First-principles data

PET-OMat-S (machine-learned potential) run on RuRhCo2 in C2/m, no. 12 finished: softest optical mode frequency at q = 0 (negative if unstable) = 126.2 1/cm
DFT-PBEsol run on orthorhombic barium carbonate in Pnma, no. 62 finished: softest optical mode frequency at q = 0 (negative if unstable) = 73.47 1/cm, average electronic part of the relative permittivity = 2.892, n∞ (orientational average) = 1.701 [experimental value: refractive index = 1.62 (aragonite type, average over the principal directions)]
SevenNet-0 (machine-learned potential) run on Mg2HgSeTe2 in P3m1 finished: softest optical mode frequency at q = 0 (negative if unstable) = 30.07 1/cm
PET-OMAD-S (machine-learned potential) run on ZrTi2NbSi8 in Amm2, no. 38 finished: softest optical mode frequency at q = 0 (negative if unstable) = 151.3 1/cm
PET-OMat-S (machine-learned potential) run on Al2PSb in R3m, no. 160, cell parameters taken from Al2PAs finished: softest optical mode frequency at q = 0 (negative if unstable) = 39.91 1/cm
MACE-MPA-0 (machine-learned potential) run on Sr3Pt2O7 in C2/m, no. 12 finished: softest optical mode frequency at q = 0 (negative if unstable) = -115.6 1/cm
PET-MAD-S 1.6 (machine-learned potential) run on Al4PAs3 in Amm2, no. 38 finished: softest optical mode frequency at q = 0 (negative if unstable) = 75.37 1/cm
MACE-MPA-0 (machine-learned potential) run on akimotoite (magnesium metasilicate), +3% (0001) biaxial strain, out-of-plane dimension fixed finished: softest optical mode frequency at q = 0 (negative if unstable) = 243.3 1/cm
DFT-PBEsol run on germanium phosphide (GeP), nanosheet finished: softest optical mode frequency at q = 0 (negative if unstable) = 61.76 1/cm
DFT-PBE run on wurtzite magnesium telluride in P63mc, no. 186, pressure: 3 GPa finished: softest optical mode frequency at q = 0 (negative if unstable) = 31.90 1/cm, average electronic part of the relative permittivity = 5.528
GFN1-xTB (tight binding) run on silicon carbide (SiC) in P-6m2, no. 187 finished: softest optical mode frequency at q = 0 (negative if unstable) = 13.53 1/cm
rigid-ion Morse (force field) run on lithium scandate (LiScO2) in P41212, no. 92 finished: softest optical mode frequency at q = 0 (negative if unstable) = 45.83 1/cm